[DFT-PBEsol] LiCuS (space group P4/nmm, #129): density ρ = 4.042 g/cm³, nearest-neighbor distance averaged over all atoms = 2.386 angstrom